When Sr₃MgSe₄ (strontium magnesium selenide) (space group Pm-3m, No. 221) is calculated with PBEsol (remark: doubtful: the cell and its end members may not have kept one structure), the energy of mixing from MgSe and SrSe in the Fm-3m structure is 98.29 meV/atom.
We ran PET-OMAD-S (machine-learned potential) on SrMgSe₂ (strontium magnesium selenide) (space group P4/mmm, No. 123) (remark: doubtful: the cell and its end members may not have kept one structure) and found that its energy of mixing from MgSe and SrSe in the Fm-3m structure is 143.5 meV/atom.